Calculated properties

## α-cristobalite SiO2(101) with 4.9 single silanols per nm², C atom (in a molecule with no bond to the surface; bonded to 2 C and S) of intact adsorbed PhSH, coverage 0.61 per nm²
r2SCAN ΔSCF on r2SCAN+rVV10 geometries results
remark: not checked against measurements
core-level C 1s binding-energy shift (relative to C bonded to 2 C and S in gaseous PhSH): 0.01 eV
initial-state part of the C 1s shift (relative to C bonded to 2 C and S in gaseous PhSH): 0.64 eV
final-state (screening) part of the C 1s shift (relative to C bonded to 2 C and S in gaseous PhSH): -0.63 eV